Computed values

## Pt3PdSi4 (Pm, No. 6), uniaxially strained by -1.5% along [100]
PBEsol results
theoretical band-gap energy: 0.00 eV

## VGeSn (Fdd2, No. 43)
AM05 results
E_f: 0.02 eV per atom

## Sr2SnTiO6 (I4/m, No. 87)
PBE results
theoretical band-gap energy: 2.82 eV

## GaAlAsBi (I2_12_12_1, No. 24)
PET-OMAD-S (machine-learned potential) results
V/N: 26.9 Å^3/atom

## InGa2Sb2As (Imm2)
PBEsol results
E_f: -0.15 eV per atom

## rock-salt PbS (Fm-3m, No. 225), pressurized to 4 GPa
PET-OMat-S (machine-learned potential) results
longitudinal wave speed c_L in a polycrystal: 3.628 km s⁻¹
v_t (polycrystal): 1.884 km s⁻¹
elastic-constant Debye temperature T_D: 213.8 K
measured: PbS (Fm-3m) at ambient pressure: longitudinal speed of sound = 3450 m/s (300 K, ultrasonic pulse-echo), transverse speed of sound = 1900 m/s (300 K, ultrasonic pulse-echo); PbS (cubic NaCl, Fm-3m) at ambient pressure: Debye temperature = 225 K (calorimetric, 3-D Debye fit to heat capacity, 50 K to room temperature)

## TaNbO5 (P2_1/m, No. 11), (001) plane strained biaxially by -3%
PBEsol results
first-shell O bond distance (max.): 2.266 Å
(001) out-of-plane strain: 2.505 %

## Pb4SSeTe2 (Pm, No. 6)
LDA results
remark: doubtful: it includes the strain energy of another functional's geometry
E_f: -0.40 eV per atom

## cubic TiC
PBEsol results
crystallographic density D_x: 5.009 g/cm^3
mean nearest-neighbor separation: 2.149 Å
cell length a: 4.298 Å
C-site bond length averaged over the 2 nearest neighbours: 2.149 Å
measured: density = 4.93 g/cm³ (cubic, 293 K), a = 4.329 Å (fcc)

## TaMoSe4 (P-6m2, No. 187), uniaxially strained by +1.6% along [11-20]
PBEsol results
electronic density of states near the Fermi level (within about 0.2 eV): 0.432 states/eV per atom

## Mg3Zn4S3Se4 (Imm2, No. 44), (001) plane strained biaxially by -4.5%
vdW-DF-cx results
theoretical band-gap energy: 1.90 eV

## Cs2Pb2Br5I (Cmmm, No. 65), (010) plane strained biaxially by +0.8%
HSE06@PBE results
theoretical band-gap energy: 2.07 eV

## Rb2Au2I3Cl3 (Fmm2, No. 42), fixed Cs2Au2I3Cl3 cell
PBE results
theoretical min. direct gap: 0.619 eV

## YLuAl2O6 (R3, No. 146), fixed LuBiAl2O6 cell
PBE results
effective mass of electrons: 0.40 m_0

## ordered Hg0.2Cd0.8Te (I-4, No. 82)
PBE results
hole effective mass m_h* harmonically averaged over directions: 0.097 m_0

## CsLiTa2O6 (Fm-3m, No. 225)
optB88-vdW results
effective mass of electrons: 0.40 m_0

## Ag2TaNbO6 (R3, No. 146), (0001) plane strained biaxially by -3%
PBEsol results
(0001) out-of-plane strain: 3.476 %

## GeTe, two-dimensional crystal
LDA results
wavenumber of the lowest-lying optical phonon at the Brillouin zone centre (negative if imaginary): 60.24 cm^-1

## InAlPAs (P3m1, No. 156), (0001) plane strained biaxially by -1.6%
GFN1-xTB (tight binding) results
remark: without LO-TO splitting
highest-frequency Γ mode without LO–TO splitting: 414 cm^-1

## alpha-Tl
PET-OMAD-S (machine-learned potential) results
wavenumber of the lowest-lying optical phonon at the Brillouin zone centre (negative if imaginary): 26.09 cm^-1

## WSSe, two-dimensional crystal, ε_biax = +1.5% in plane
MS2 results
remark: doubtful
IP: 5.91 eV

## TiMo3Al2C2 (P3m1, No. 156), uniaxially strained by -1% along [0001]
MACE-MPA-0 (machine-learned potential) results
V/N: 13.3 Å^3/atom

## HfWO5 (Cc)
HSEsol results
theoretical min. direct gap: 3.475 eV

## TiWN2 (Pmm2)
SevenNet-l3i5 (machine-learned potential) results
wavenumber of the lowest-lying optical phonon at the Brillouin zone centre (negative if imaginary): 112.2 cm^-1

## GaTa (Cmmm), -1.5% uniaxial strain along [010]
rSCAN results
electronic density of states near the Fermi level (within about 0.2 eV): 0.338 states/eV per atom
mean Fermi velocity ⟨v_F⟩: 6.204 10⁵ m/s
elastic strain energy: 1.884 meV per atom
uniaxial stress (tension positive): -2.209 GPa

## W3Mo2CrN6 (C2/m, No. 12), (001) plane strained biaxially by +1.2%
r2SCAN+rVV10 results
magnetic moment per atom: 0.21 μ_B/atom

## ordered Ga0.125In0.875N (Pmm2, No. 25)
SevenNet-0 (machine-learned potential) results
Voigt–Reuss–Hill shear modulus: 51.47 GPa
Young's modulus E in the Hill approximation: 134.9 GPa
ν_H: 0.310
estimated Vickers hardness (empirical correlation): 7.772 GPa
longitudinal wave speed c_L in a polycrystal: 5.343 km s⁻¹
v_t (polycrystal): 2.803 km s⁻¹

## Ru2PtNi (Pmmm)
r2SCAN results
electronic density of states near the Fermi level (within about 0.2 eV): 1.359 states/eV per atom
mean Fermi velocity ⟨v_F⟩: 3.107 10⁵ m/s

## rutile TiO2
PBEsol results
E_f: -3.14 eV per atom
measured: formation enthalpy = -3.151 eV/atom (rutile, 298 K)

## NaZnGa8 (C2/m, No. 12)
PBEsol results
remark: doubtful
electronic density of states near the Fermi level (within about 0.2 eV): 0.284 states/eV per atom

## bcc Fe (Im-3m)
rSCAN results
bulk modulus: 187 GPa
measured: bulk modulus = 160 GPa (bcc)

## Pb5C3Ge2 (P3m1, No. 156), pressurized to 1.5 GPa
r2SCAN results
cell length a: 3.729 Å
c lattice constant: 19.08 Å
crystallographic density D_x: 8.800 g/cm^3
mean nearest-neighbor separation: 2.437 Å
shortest C nearest-neighbour distance: 2.274 Å
first-shell C bond distance (max.): 2.297 Å